Calculated properties

formula	system	method	remark	∫(ρ↑ − ρ↓) dV over the atom's Voronoi cell [electrons]
baddeleyite-type hafnium oxide	lanthanum-for-hafnium substitution complexed with a fluorine-for-oxygen substitution, charge -1, spin 1/2, on the O site with 3 Hf at a mean 2.08 Å, about C1 symmetry, nucleus: Hf with 7 O at 2.07 to 2.25 Å, 3.17 Å from the atom with the most spin	PBEsol on HSE06 geometries	this charge is never the stable one	0.151